DFT results

Compound, Symmetry, System, Theory, Remark, Result
orthorhombic BaIn2Ga, #38, "(010) surface, 10.1 Å thick film", r2SCAN+SOC, doubtful, electronic density of states near the Fermi level (within about 0.2 eV) 0.440 states/eV per atom
stannite-type Cu2HgSnS4, -, "Co replacing Hg (Co_Hg), 1 in every 4 substituted", TM, -, net μ_spin per cell 2.972 μB; maximum local spin moment 2.244 μB
Cs2GeBr6, Fm-3m, "(110) surface, 15.1 Å film", vdW-DF3-opt1, -, valence band maximum below the vacuum level 6.46 eV
tetragonal TiW2, #139, -, LDA, -, theoretical band gap E_g 0.00 eV
orthorhombic La2Au4Ga3Al, #21, "Ag replacing Au (Ag_Au) (site 2 of 3), 1 in every 12 substituted", r2SCAN, -, electronic density of states near the Fermi level (within about 0.4 eV) 0.461 states/eV per atom
tetragonal USbS, #129, "Ti replacing U (Ti_U), 1 in every 8 substituted", LDA, -, ΔE_sub 1.04 eV
MnCo2Al, Fm-3m, "Sc substituting for Co, 1 in 16", SevenNet-0 (machine-learned potential), -, ΔE_sub 0.97 eV
NbMoSeTe3, P3m1, "Ta substituting for Nb, 1 in 4", rVV10, "doubtful: a missing or small moment may come from starting with too little spin, or none", electronic density of states near the Fermi level (within about 0.4 eV) 0.579 states/eV per atom; net μ_spin per cell 0.000 μB; maximum local spin moment 0.000 μB